Calculated properties

According to r2SCAN+U, iron aluminum vanadium oxide (Fe₂AlVO₆) (P1, #1) has a crystal density of 4.82 g/cm3 and a decomposition energy (negative if stable) of 44 meV atom⁻¹.
At the r2SCAN+U level, lutetium nickel oxide (Lu₂NiO₄) (Pbam, #55) shows a crystal density of 9.70 g/cm3 and a decomposition energy (negative if stable) of 139 meV atom⁻¹.
At the optB86b-vdW level, copper ruthenium sulfide (Cu₃RuS₈) (R3̄, #148) shows a crystal density of 4.81 g/cm3, a decomposition energy (negative if stable) of -9 meV atom⁻¹ and a total density of states (TDOS) at E_F of 0.32 per eV per atom.
At the r2SCAN meta-GGA level, rubidium rhodium oxide (Rb₃RhO₂) (P4₁2₁2, #92) shows a crystal density of 4.27 g/cm3, a decomposition energy (negative if stable) of 17 meV atom⁻¹ and a cohesive energy per atom of 3.26 eV atom⁻¹.
According to r2SCAN meta-GGA, AcAgOSe (P4/nmm, #129) has a crystal density of 8.34 g/cm3, a decomposition energy (negative if stable) of -61 meV atom⁻¹ and a cohesive energy per atom of 5.16 eV atom⁻¹.
According to r2SCAN meta-GGA, Heusler Co₂FeSi has a crystal density of 7.63 g/cm3, a decomposition energy (negative if stable) of -54 meV atom⁻¹, a cohesive energy per atom of 5.11 eV atom⁻¹ and a total density of states (TDOS) at E_F of 0.17 per eV per atom.
According to r2SCAN meta-GGA, scandium indium oxide (ScIn₃O₆) (C2, #5) has a crystal density of 6.29 g/cm3, a decomposition energy (negative if stable) of 12 meV atom⁻¹ and a cohesive energy per atom of 5.17 eV atom⁻¹.
According to r2SCAN+U, CuMgSnVO₆ (P1̄, #2) has a crystal density of 5.05 g/cm3.
According to r2SCAN meta-GGA, intermetallic Fe₅Pd₆Pt₇ (Pmm2, #25) has a crystal density of 14.60 g/cm3, a cohesive energy per atom of 5.11 eV atom⁻¹ and a total density of states (TDOS) at E_F of 0.657 per eV per atom.
At the r2SCAN meta-GGA level, beryllium oxide (BeO) (P6₃/mmc, #194) shows a crystal density of 2.46 g/cm3 and a cohesive energy per atom of 6.17 eV atom⁻¹. In the lab, BeO (P63mc) shows a cohesive energy of 269 kcal/mol (298 K). In the lab, BeO (alpha, hexagonal, P63mc) shows a density of 3 g/cm³.
At the r2SCAN meta-GGA level, barium gallium oxide (BaGa₄O₇) (P3̄1c, #163) shows a crystal density of 5.72 g/cm3 and a cohesive energy per atom of 5.09 eV atom⁻¹.
According to r2SCAN meta-GGA, Cs₂K₂LiInSn₃ (Cc, #9) has a crystal density of 3.71 g/cm3, a decomposition energy (negative if stable) of 10 meV atom⁻¹ and a cohesive energy per atom of 2.22 eV atom⁻¹.
According to r2SCAN meta-GGA, intermetallic Fe₃Ni₈ (C2/m, #12) has a crystal density of 8.85 g/cm3, a decomposition energy (negative if stable) of 33 meV atom⁻¹, a cohesive energy per atom of 4.75 eV atom⁻¹ and a total density of states (TDOS) at E_F of 0.81 per eV per atom.
According to r2SCAN+U, Co₄B₆O₁₃ (I4̄3m, #217) has a crystal density of 4.02 g/cm3 and a decomposition energy (negative if stable) of -37 meV atom⁻¹.
At the LAK level, ordered Ba₀.₅Ca₀.₅Si₂ (Pnma, #62) shows a crystal density of 3.02 g/cm3 and a decomposition energy (negative if stable) of 79 meV atom⁻¹.
At the r2SCAN meta-GGA level, strontium cobalt molybdenum nitride (SrCoMoN₃) (P2₁/c, #14) shows a crystal density of 5.41 g/cm3, a decomposition energy (negative if stable) of 106 meV atom⁻¹ and a cohesive energy per atom of 4.98 eV atom⁻¹.